First-principles data

Ti-Nb-Fe compound Ti₃NbFe₂ (space group P4/mmm) by r2SCAN → bulk modulus B 119 GPa
D-type Ho₂S₃ by r2SCAN → E(VB) − E(VB−1) 0.12 eV
Zr-Ni-Rh-Al compound Zr₃Ni₂RhAl₃ (space group P6̄2m) by r2SCAN → unsigned quadrupole coupling constant (QCC) of Ni 23.1 MHz, highest ν_NQR(Ni) 11.6 MHz, EFG V_zz (Rh) 6.08 ×10²¹ V/m², Rh quadrupolar asymmetry parameter η_Q 0.00, EFG V_zz (Al) -0.18 ×10²¹ V/m², Al quadrupolar asymmetry parameter η_Q 0.97
La2PtAl6Ge4 (space group R-3m) by r2SCAN → mean atoms-in-molecules (AIM) basin volume for La 23.4 Å³, mean atoms-in-molecules (AIM) basin volume for Pt 40.2 Å³, mean atoms-in-molecules (AIM) basin volume for Al 8.6 Å³, mean atoms-in-molecules (AIM) basin volume for Ge 34.4 Å³
Cs2RbNpCl6 (space group P21/c) by r2SCAN+U → valence band edge splitting ΔE_v between spin channels 2.44 eV, opposite-spin conduction band edge above the CBM 0.71 eV
neodymium nickel gallium selenide (Nd₃NiGaSe₇) (space group P6₃) by r2SCAN → elastic shear modulus 26.2 GPa, tensile modulus 67.4 GPa, Poisson ratio (ν) 0.29, mass per unit volume 6.21 g/cc, bulk modulus B 52.4 GPa, Ranganathan–Ostoja-Starzewski anisotropy index 0.17
Ta-Cr-Ir compound TaCrIr₂ (space group P4/mmm) by r2SCAN → plasma frequency ω_p 4.11 eV, rms band velocity at the Fermi level 5.47 ×10⁵ m/s, product of electrical resistivity ρ and carrier mean free path λ 17.5 ×10⁻¹⁶ Ω m², lowest plasma frequency ω_p 3.54 eV, maximum plasma frequency 5.05 eV, ρλ product along the best axis 12.2 ×10⁻¹⁶ Ω m²
Ca3Ag8Zn3 (space group Immm) by r2SCAN → shortest Ag–Zn bond length 2.57 Å, shortest Ca–Ag bond length 3.16 Å
Sc3ZrCu8 (space group P3m1) by r2SCAN → density of states at the Fermi level 0.73 per eV per atom
titanium niobium vanadium boride (Ti₂Nb₂VB₆) (space group Cmmm) by r2SCAN → ratio of absorption cross-section to particle volume for a small sphere suspended in water at wavelengths of 400 to 700 nm 13 μm²/μm³, ratio of absorption cross-section to particle volume for a small sphere suspended in water at wavelengths of 700 to 1350 nm 4.2 μm²/μm³
SrSc5Al3 (space group P63/mcm) by r2SCAN → ΔE_f -0.21 eV per atom
tungsten molybdenum telluride (WMo₂Te₆) (space group P3m1) by r2SCAN shifted to the HSE06 gap+SOC → long-wavelength refractive index 3.77, high-frequency dielectric constant 14.2, index of refraction at 589 nm 4.50, long-wavelength refractive-index anisotropy 0.851, optical birefringence at 589 nm 1.105, direct absorption edge (α = 1 μm⁻¹) 1.22 eV
calcium magnesium ruthenium oxide (Ca₂MgRuO₆) (space group P2₁/c) by r2SCAN → total magnetic moment per atom 0.20 μB/atom
CoAsS (space group Pca2₁) by r2SCAN → mean atoms-in-molecules (AIM) basin volume for Co 10.2 Å³, mean atoms-in-molecules (AIM) basin volume for As 16.2 Å³, mean atoms-in-molecules (AIM) basin volume for S 16.6 Å³
potassium plutonium fluoride (KPu₂F₆) (space group I4/mmm) by r2SCAN+U → plasma frequency ω_p 0.69 eV, rms band velocity at the Fermi level 0.65 ×10⁵ m/s, product of electrical resistivity ρ and carrier mean free path λ 69.8 ×10⁻¹⁶ Ω m², lowest plasma frequency ω_p 0.04 eV, maximum plasma frequency 0.85 eV, ρλ product along the best axis 46.6 ×10⁻¹⁶ Ω m²
titanium aluminum carbide (Ti₆Al₂C) (space group Fm3̄m) by r2SCAN → ⟨q_Bader⟩(Ti) 0.85 e, ⟨q_Bader⟩(Al) -1.38 e, ⟨q_Bader⟩(C) -2.32 e